When NdIBr2 (space group C2/m, monoclinic) is calculated with r²SCAN+rVV10, the m*_DOS,h is 1.4 m0, the Nv at 300 K is 4.2e+19 per cm³ and the energy spacing of the two uppermost valence bands is 0.10 eV.